1. WTeS on MoSeTe: r2SCAN+rVV10 interlayer binding energy 17.97 meV/Å², interlayer spacing 3.625 angstrom, dipole-induced potential step at the interface 0.14 eV